Simulation summary

We ran PBEsol on the band of the antisymmetric C-H stretch of CH2 bonded to C and O (the higher in wavenumber of 2 such; one mode per cell) at the reacting site after the step O-HfCl3* + glycol → O-HfCl2(OCH2CH2OH)* + HCl (earlier: HfCl4 binds at O-H and loses Cl as HCl) on α-cristobalite SiO2(101) with 4.9 single silanols per nm² (1.6 nm² cell) (remark: such values missed their lab check in r2SCAN+rVV10; another conformer than in r2SCAN+rVV10; the product may have lower forms) and found that its harm. freq. is 3020 1/cm.
We ran rev-vdW-DF2//r²SCAN+rVV10 on the reaction Si-H* + VOCl3 → Si-VOCl2* + HCl (ligand exchange on a hydrogen-ended surface) on H-terminated Si(100)-(2×1) with one H per dimer atom (1.18 nm² cell) (remark: not checked against measurements; includes a rearrangement after desorption) and found that its energy of desorption of the gaseous product is -0.24 eV.
When an O atom (bonded to 4 Zn; 3.78 Å from the defect) at an O vacancy (charge +2; the missing O was bonded to 3 In and 1 Zn; nearest metals In at 2.3 Å, In at 2.4 Å, In at 2.7 Å, Zn at 2.8 Å and Zn at 3.2 Å) in amorphous indium zinc oxide with an atomic In:Zn ratio of 1:5 is calculated with r2SCAN (remark: not checked against measurements; a learned potential made the glass; without the cell's charged background, about 0.2 eV higher per unit of positive charge; with the core hole its sign may differ), the initial-state chemical shift of the O 1s binding energy from its mean in the defect-free film is 0.34 eV and the initial-state chemical shift of the O 1s XPS binding energy from the same atom's defect-free value is -0.02 eV.
We ran CCSD(T)//ωB97X-D3(BJ) on the gas-phase dissociative electron attachment e⁻ + CrO2H(OiPr) → CrO2(OiPr) + H⁻ (remark: not checked against measurements; some of this molecule's thresholds have a large triples correction; spin-contaminated) and found that its minimum energy thermochemically required for the reaction at 0 K is 1.89 eV.
When an O atom (bonded to C, and to Ta of the surface) of intact adsorbed acetic acid on a-Ta2O5 with OH coverage of 4.7 nm⁻² (coverage 0.79 per nm²) is calculated with HSE06 ΔSCF on r²SCAN+rVV10 geometries (remark: not checked against measurements; one small patch, and a learned potential made the glass; the surface is metastable, as it has a lower form; at best metastable, as a reacted form is lower), the O 1s binding energy shift relative to O bonded to C in gas-phase AcOH is -0.77 eV.
When CH2CHNCCH2* → CH2CNCCH2* + H* on Co/Si-terminated CoSi2(110) is calculated with r²SCAN+rVV10//rev-vdW-DF2 (remark: the same calculation in rev-vdW-DF2 missed its lab check), the saddle-point energy with respect to the gaseous reactant is -2.64 eV.
We ran rev-vdW-DF2 on the band of the antisymmetric N-H stretch of NH2 bonded to two Hf (2 modes per cell) at the reacting site before the step N-H* + MoO2Cl2 → N-MoO2Cl* + HCl on aminated monoclinic HfO2(001), with 3.8 bridging NH2 and 3.8 bridging OH per nm² (1.1 nm² cell) and found that its average interatomic distance in the bonds that stretch is 1.023 Å.
When the recoil ejection of SiO from the surface of Si0.5Ge0.5(100) (2×1), H-capped on every dimer atom, with 13.1 nm⁻² of extra O added (kick along the outward normal to the group SiO as a whole with ligands that it shared with its neighbours, which has 3 Si-O and 1 O-Si bonds to the surface and whose Si lies 4.83 Å below the highest atom, 1.22 nm² cell at 0 K, one trajectory after a recoil of 22.4 eV) is calculated with r²SCAN molecular dynamics, the kinetic energy of SiO along the surface normal at t = 64.47 fs is 2.67 eV, the kinetic energy of SiO along the surface normal at t = 81.25 fs is 1.36 eV, the kinetic energy of SiO along the surface normal at t = 103.75 fs is 1.02 eV, the kinetic energy of SiO along the surface normal at t = 129.25 fs is 0.75 eV, the kinetic energy of SiO along the surface normal at t = 159.11 fs is 0.52 eV and the kinetic energy of SiO along the surface normal at t = 191.71 fs is 0.53 eV.
We ran HSE06 on a bismuth-on-silicon substitution (BiSi) in beta-silicon nitride (charge -2, spin 1/2, about Cs symmetry, nucleus: N with 3 Si at 1.74 to 1.75 Å, 3.3 Å from the atom with the most spin, mean of 2 alike) and found that its nitrogen-14 hyperfine interaction tensor eigenvalue closest to zero is 3.32 MHz, its intermediate-magnitude principal value of the ¹⁴N hyperfine tensor is 3.36 MHz, its A(¹⁴N) principal value (largest in magnitude) is 5.48 MHz and its core-polarization correction to the ¹⁴N Fermi-contact hyperfine coupling is -0.58 MHz.
When the nitrogen-chlorine pair (NO–ClO) in monoclinic zirconia (charge +3, spin 1/2, on the O site with 3 Zr at a mean 2.09 Å and the O site with 3 Zr at a mean 2.09 Å, about C1 symmetry, nucleus: N with 1 O at 1.37 Å and 2 Zr at 2.15 to 2.26 Å, part of the defect and with the most spin) is calculated with HSE06, the nitrogen-14 hyperfine interaction tensor eigenvalue closest to zero is -5.50 MHz, the intermediate-magnitude principal value of the ¹⁴N hyperfine tensor is -8.59 MHz, the A(¹⁴N) principal value (largest in magnitude) is 111 MHz and the core-polarization correction to the ¹⁴N Fermi-contact hyperfine coupling is -39.4 MHz.
When the band of the up-and-down vibration of H bonded to three Ir (one mode per cell) at the reacting site after the step Ru(EtCp)2 → C14H17Ru* + H* (Ru(EtCp)2 dissociates at a C-H bond of an ethyl's CH3) on clean Ir(111) (1.0 nm² cell) is calculated with r²SCAN+rVV10 (remark: such values missed their lab check in r2SCAN+rVV10; the product may have lower forms), the harm. freq. is 1184 1/cm and the harmonic band position after H → D exchange is 838 1/cm.
We ran transition-state theory with Eckart tunneling on PW6B95-D3(BJ)//ωB97X-D3(BJ) on the gas-phase oxidative addition Rh(C2H4)Cp + SiHCl3 → RhH(SiCl3)(C2H4)Cp (remark: the same calculation in ωB97M-V missed its lab check on rates; overstated, as the saddle lies below the reactants; may be far slower at low pressure) and found that its log10 rate constant (cm3 molecule-1 s-1, 100 °C, high-P limit) is -11.9, its log10 rate constant (cm3 molecule-1 s-1, 200 °C, high-P limit) is -12.7, its log10 rate constant (cm3 molecule-1 s-1, 300 °C, high-P limit) is -13.1 and its log10 rate constant (cm3 molecule-1 s-1, 400 °C, high-P limit) is -13.4.
We ran r2SCAN on an O atom (bonded to 4 Zn; 3.77 Å from the defect) at interstitial H (charge -1; as a hydroxyl; nearest metals In at 2.3 Å, Zn at 2.3 Å, Zn at 2.6 Å, In at 2.7 Å and In at 2.8 Å) in amorphous phase of In-Ga-Zn-O with 3:1:1 cation stoichiometry (remark: such values missed their lab check; a learned potential made the glass; it may ionize in a larger cell; metals trap two of the electrons, and in HSE06 such forms are almost never as stable as charge +1) and found that its ¹⁷O quadrupolar coupling constant C_Q is 0.59 MHz and its quadrupole asymmetry parameter η is 0.82.
We ran harmonic transition-state theory on optB88-vdW//rev-vdW-DF2 on the reaction MoCp2Cl2* → MoCp2Cl* + Cl* on Mo(110) precovered with 5.7 CH3 per nm² (1.75 nm² cell) (remark: the same calculation in rev-vdW-DF2 missed its lab check on clean surfaces' barriers; any barrier to entering the layer is left out; may be too fast, as any rise to the separated fragments isn't counted) and found that its log10 of the reactive sticking coefficient at 300 °C, neglecting site blocking by the layer is 0.0.
When CHCOH adsorbed on the Rh(100) surface is calculated with RPBE//rev-vdW-DF2 (remark: the same calculation in rev-vdW-DF2 missed its lab check on binding energies), the Gibbs adsorption energy within the harmonic approximation at 200 °C and 10 Pa is -1.71 eV, the Gibbs adsorption energy within the harmonic approximation at 300 °C and 10 Pa is -1.43 eV and the Gibbs adsorption energy within the harmonic approximation at 400 °C and 10 Pa is -1.15 eV.
When gaseous CF3Cl (name: chlorotrifluoromethane) is calculated with binary-encounter-Bethe (BEB) theory on G0W0 levels//ωB97X-D3(BJ) (remark: not checked against measurements), the total ionisation cross section σ_ion for 15 eV electrons is 0.259 Å², the total ionisation cross section σ_ion for 20 eV electrons is 1.37 Å², the total ionisation cross section σ_ion for 30 eV electrons is 3.79 Å², the total ionisation cross section σ_ion for 50 eV electrons is 6.44 Å², the total ionisation cross section σ_ion for 70 eV electrons is 7.46 Å² and the total ionisation cross section σ_ion for 100 eV electrons is 7.83 Å².
When the aqueous oxidation of the Si-Ge bond of Si(OH)-Ge at a corner of a ten-atom cage cut from silicon and capped with H, as on a (111) face, with Si elsewhere (a cluster model of SiGe) by H2O2 (3 further explicit waters, etchant at 1 mol/L, multistep oxidation) is calculated with ωB97M-V/C-PCM//B3LYP-D4 (remark: this method missed its lab check; ωB97M-V's barriers for Ge and SiGe are far above those from measured etch rates), the largest free energy barrier at 25 °C measured from the reactants or any preceding minimum is 89.9 kJ/mol and the decadic logarithm of the Eyring–Polanyi rate per bond in s⁻¹ at 25 °C with etchant at 1 mol dm⁻³ is -3.0.
When interstitial O in amorphous InGaZnO4 of low density (5.24 g/cm³) (mean over sites) is calculated with HISS (remark: a learned potential made the glass; not checked against measurements; it may sooner change its charge at some sites; a lower hop is often missed; the sites that gave a value needn't be typical), the lowest single-hop barrier (charge -2, the spare oxide ion moves on) is 0.98 eV.
We ran LDA on monolayer TiOI2 (NbOI2 type) (in a form that is antipolar, with alternate rows of cells reversed, on the polar form's lattice) (remark: not checked against measurements; rough, as the gap is nearly or fully closed; the gap closes away from the polar form, so it's sensitive to the k-mesh) and found that its total energy with respect to the polar structure is 0.4 meV per 8-atom cell.
We ran r2SCAN on Ga:ZrO2 in the antipolar Pbca phase, 6.25 cation% Ga, with compensating V_O on 1.56% of O sites (clamped to the polar phase's (001) plane at -1% biaxial strain, in its own lowest orientation, one quasi-random Zr30Ga2O63 cell) (remark: not checked against measurements) and found that its shortest axis of the pseudocubic unit cell is 5.011 Å, its bpc (apc ≤ bpc ≤ cpc) is 5.114 Å and its longest pseudocubic axis is 5.228 Å.
We ran RPBE//rev-vdW-DF2 on CH2OH adsorbed on Ru(10-15) precovered with 8.9 O per nm² (1.35 nm² cell) (remark: the same calculation in rev-vdW-DF2 missed its lab check on clean surfaces; the search may have missed a lower arrangement of the layer) and found that its formation energy E_f with respect to gaseous CH4, H2O and H2 is 1.72 eV and its adsorption energy relative to that on the clean surface (positive = destabilized) is 0.57 eV.
We ran optB86b-vdW on r²SCAN geometries on Y on Os's site in OsAl (Pm-3m) (remark: not checked against measurements) and found that its solution energy of Y relative to bulk Y and bulk Os is 1.22 eV.
When the reaction acac* → CH3C(CH)O* + CH3CO* on Al/Cu-terminated η2-CuAl(001) (axes b < c < a) (acac: acetylacetonate) is calculated with harmonic transition-state theory on rev-vdW-DF2 (remark: this method missed its lab check on barriers), the base-10 logarithm of the forward reaction rate constant in s⁻¹ at 200 °C is 7.0, the base-10 logarithm of the forward reaction rate constant in s⁻¹ at 300 °C is 7.8, the base-10 logarithm of the forward reaction rate constant in s⁻¹ at 400 °C is 8.3 and the log10 of the reverse rate constant in s⁻¹ at 300 °C, per site at unit coverages is 7.2.
When tungsten carbide (WC) (No. 187) (WC-type structure, in shear on (11-22) along [-1-123], other stresses relaxed) is calculated with RPBE, the τ_true(γ = 1.4%) is 4.32 GPa, the τ_true(γ = 3.5%) is 11.0 GPa, the τ_true(γ = 7%) is 22.5 GPa, the τ_true(γ = 10.5%) is 33.8 GPa, the τ_true(γ = 14%) is 44.8 GPa and the τ_true(γ = 17.5%) is 55.1 GPa.
We ran PBE0-D3(BJ)//ωB97X-D3(BJ) on the gas-phase abstraction by H from Cu(N,N'-dimethylacetamidinate), giving Cu(CH3NC(CH2)NCH3) + H2 (Me-amd: N,N'-dimethylacetamidinate) (remark: the same calculation in ωB97M-V missed its lab check on activation energies) and found that its 298 K activation enthalpy for the doublet channel measured from the separated-reactant asymptote is 17.2 kJ/mol.
When the reaction CH3* + H* → CH4(g) (recombinative desorption) at the two atoms of one dimer (Ga-CH3 and As-H) on otherwise bare GaAs(001)-c(4×4)α surface (the dimer is the middle one of its block, 1.28 nm² cell) is calculated with r²SCAN+rVV10 (remark: the surface rearranged as it relaxed), the d(C–H) at the TS (bond formed) is 1.55 Å, the R(Ga-C) in the transition-state geometry, bond broken is 2.14 Å, the R(As-H) in the transition-state geometry, bond broken is 1.87 Å and the lower bound on the TS imaginary frequency is 1213 1/cm.
When the aqueous cleavage of the Si-O bond of SiF3-OPO(OH)2 (a cluster model of phosphosilicate glass) by water (3 further explicit waters, in pure water, associative path) is calculated with ωB97M-V/SMD//B3LYP-D4 (remark: this method missed its lab check), the gas-phase electronic component of the free-energy barrier at 25 °C is 5.4 kJ/mol, the ΔΔG‡_solv (continuum model, 25 °C) is 12.3 kJ/mol, the zero-point component ΔE_ZPE of the Gibbs activation energy at 25 °C is 0.5 kJ/mol, the thermal enthalpy component of the free energy barrier at 25 °C is -2.1 kJ/mol and the entropic barrier −TΔS‡ at 25 °C is 4.8 kJ/mol.
When the vacancy-nitrogen pair (VGa–NP) in gallium phosphide (GaP) (in its lowest form at each charge) is calculated with HSE06 (remark: it may have changed its form; not checked against measurements), the thermodynamic transition level -2/-3 above the valence band edge for -2% biaxial strain on (001), in the most stable defect orientation is 1.064 eV.
When the RuCl4* → RuCl3* + Cl* elementary reaction on Al-terminated RuAl ((100) facet) with an Cl precoverage of 5.6 per nm² (1.07 nm² cell) is calculated with rev-vdW-DF2 (remark: the barrier may be too high, as the path starts above the reactants' lowest state; the layer rearranges into a higher form than its reference, and a lower one may exist; the search may have missed a lower arrangement of the layer), the dTS(Ru-Cl), breaking bond is 3.31 Å, the absolute value of the transition-state imaginary frequency, frozen slab is 51 1/cm, the net charge on the adsorbate at the saddle point (Bader partitioning) is -2.52 e and the ZPE(TS) − ZPE(reactant state) is -0.02 eV.
When N on O's site near the interface of SiO2 on the polar faces of GaN (2.0 Å into the amorphous SiO2 from interface 2, the N face, (000-1), of GaN against SiO2, at a site bonded to 1 Ga + 1 Si) is calculated with HSE06 (remark: one site in one model), the net spin magnetic moment in charge state +1 is 0.00 μB, the shortest interatomic distance from the N atom to a bonded neighbour, O, charge state +1 is 1.478 Å and the intrinsic atomic orbital charge, N atom, q = +1 is -0.60 e.
We ran HSE06//r²SCAN+rVV10 on pristine rutile GeO2(110) after adsorption of 5.6 HCl/nm² (1.07 nm² cell) (remark: sensitive to the slab's thickness) and found that its valence band maximum of the slab's upper half relative to vacuum is -7.67 eV and its lowest unoccupied eigenvalue of the upper half of the slab, aligned to the vacuum level is -4.84 eV.
When beryllium telluride (BeTe) (No. 216) (in shear on (111) along [11-2], other stresses relaxed) is calculated with r2SCAN, the Be-Te bond length (most elongated bond of this type) under a shear strain of 38.5% is 2.590 Å, the Be-Te bond length (most elongated bond of this type) under a shear strain of 42% is 2.620 Å and the Be-Te bond length (most elongated bond of this type) under a shear strain of 45.5% is 2.699 Å.